Computed values

| Compound | Space group | System | Method | Remark | Result |
|---|---|---|---|---|---|
| SiC | No. 186 | Mo_Si at the Si core of the vacancy-type Frank partial dislocation, 4H polytype, Burgers vector 1/4[0001], line along ⟨11-20⟩, fault plane (0001), lowest core structure found, one defect per 12.3 Å of line | HSE06 on r²SCAN geometries | the same calculation in r2SCAN missed its lab check in Si | segregation energy to the dislocation for charge state 0, sign chosen so that positive means attraction 1.38 eV; segregation energy to the dislocation for charge state +2, sign chosen so that positive means attraction 1.54 eV; segregation energy to the dislocation for charge state +1, sign chosen so that positive means attraction 1.46 eV |
| InP | No. 216 | Ni substituting for In at an undissociated screw dislocation, Burgers vector 1/2⟨110⟩, line along ⟨110⟩, core structure: glide set, reconstructed with a double period, one defect per 16.7 Å of line | DFT-r2SCAN | this method missed its lab check in Si | defect–dislocation binding energy at midgap E_F, q = 0 at the core and q = -1 in the bulk, positive for attraction 0.58 eV; segregation energy to the dislocation for charge state 0, sign chosen so that positive means attraction 0.69 eV; segregation energy to the dislocation for charge state -1, sign chosen so that positive means attraction 0.19 eV |
| GaAs | No. 216 | Ga-site Ni at the As core of the vacancy-type Frank partial dislocation, Burgers vector 1/3⟨111⟩, line along ⟨110⟩, fault plane (111), lowest core structure found, one defect per 16.0 Å of line | DFT-r2SCAN | this method missed its lab check in Si; includes the potential of a charged line, which depends on the cell | segregation energy to the dislocation for charge state -1, sign chosen so that positive means attraction 0.67 eV |
| Si | No. 227 | Ni substituting for Si at an undissociated screw dislocation, Burgers vector 1/2⟨110⟩, line along ⟨110⟩, core structure: glide set, reconstructed with a double period, one defect per 15.4 Å of line | DFT-r2SCAN | this method missed its lab check | E_b to the dislocation (E_b > 0 attractive), E_F − E_VBM = 0.21 eV 1.49 eV; E_b to the dislocation (E_b > 0 attractive), E_F − E_VBM = 0.57 eV 1.34 eV |
| AlN | No. 186 | Mg interstitial at a threading edge dislocation, Burgers vector 1/3⟨11-20⟩, line along [0001], glide plane (1-100), core structure: 4 ring, one defect per 10.0 Å of line | dielectric-dependent r²SCAN hybrid on r²SCAN geometries | the same calculation in r2SCAN missed its lab check in Si; the clean core has a lower form, which was corrected for; the core shifts or is rebuilt, so it depends on the defects' spacing | defect–dislocation binding energy at midgap E_F, q = 0 at the core and q = +2 in the bulk, positive for attraction 4.81 eV |
| GaSb | No. 216 | H interstitial at the Sb-core 30° Shockley partial dislocation, Burgers vector 1/6⟨112⟩, line along ⟨110⟩, glide plane (111), core structure: glide set, with its core atoms paired along the line, one defect per 17.3 Å of line | HSE06 on r²SCAN geometries | the same calculation in r2SCAN missed its lab check in Si; includes the potential of a charged line, which depends on the cell; an electronic state is unsure | E_b to the dislocation (E_b > 0 attractive), E_F − E_VBM = 0.1 eV 0.36 eV; E_b to the dislocation (E_b > 0 attractive), E_F − E_VBM = 0.65 eV 1.15 eV |
| AlAs | F-43m | Cu on Al's site at the As core of the 30° Shockley partial, Burgers vector 1/6⟨112⟩, line along ⟨110⟩, glide plane (111), core structure: glide set, with its core atoms paired along the line, one defect per 16.1 Å of line | DFT-r2SCAN | this method missed its lab check in Si; includes the potential of a charged line, which depends on the cell | E_b to the dislocation (E_b > 0 attractive), E_F − E_VBM = 0.69 eV 0.89 eV; E_b to the dislocation (E_b > 0 attractive), E_F − E_VBM = 1.05 eV 0.79 eV |